According to DFT-r2SCAN, Li2LuInO4 (space group I-4m2) has a lowest q = 0 optical phonon frequency ν_opt (minus sign if imaginary) of 83.99 cm^-1. At the DFT-PBEsol level, Li2AuSn (space group F-43m) shows a lowest q = 0 optical phonon frequency ν_opt (minus sign if imaginary) of 116.3 cm^-1. According to PET-OMAD-S (machine-learned potential), PTaO4 (space group Cmmm) (uniaxial strain ∥ [010]: +1%) has a lowest q = 0 optical phonon frequency ν_opt (minus sign if imaginary) of 159.4 cm^-1. At the DFT-r2SCAN level, zinc-blende FeN (space group F-43m) (+1% biaxial strain in the (001) plane) shows a lowest q = 0 optical phonon frequency ν_opt (minus sign if imaginary) of 649.0 cm^-1. At the MACE-MPA-0 (machine-learned potential) level, cubic Na3SbSe4 (space group I-43m) (+2% biaxial strain in the (001) plane) shows a lowest q = 0 optical phonon frequency ν_opt (minus sign if imaginary) of 40.17 cm^-1. According to DFT (LDA), Ba2TiSnO6 (space group Fm-3m) has a lowest q = 0 optical phonon frequency ν_opt (minus sign if imaginary) of 129.2 cm^-1, an average high-frequency dielectric constant of 5.275, a long-wavelength refractive index n∞ averaged over polarisation directions of 2.297 and a ne − no of 0.000. According to MACE-MPA-0 (machine-learned potential), ordered PbS0.5Se0.5 (space group R-3m) has a lowest q = 0 optical phonon frequency ν_opt (minus sign if imaginary) of 37.55 cm^-1. According to DFT (LDA), ordered Mg0.5Zn0.5HfO3 (space group R3) has a lowest q = 0 optical phonon frequency ν_opt (minus sign if imaginary) of 121.4 cm^-1, an average high-frequency dielectric constant of 4.333, a long-wavelength refractive index n∞ averaged over polarisation directions of 2.082 and a ne − no of -0.136. According to DFT-r2SCAN, zirconium disilicide (space group I4/mmm) has a lowest q = 0 optical phonon frequency ν_opt (minus sign if imaginary) of 169.4 cm^-1. At the PBE+D3(BJ) level, HfSSe (space group P3m1) ([1-100]–[11-20] shear strain: +1.5%) shows a lowest q = 0 optical phonon frequency ν_opt (minus sign if imaginary) of 110.3 cm^-1. According to MACE-MPA-0 (machine-learned potential), rutile iron(II) fluoride has a lowest q = 0 optical phonon frequency ν_opt (minus sign if imaginary) of 71.69 cm^-1. At the PET-OMat-S (machine-learned potential) level, stannous fluoride (space group P4_12_12) (uniaxial strain ∥ [100]: -0.8%) shows a lowest q = 0 optical phonon frequency ν_opt (minus sign if imaginary) of 34.72 cm^-1.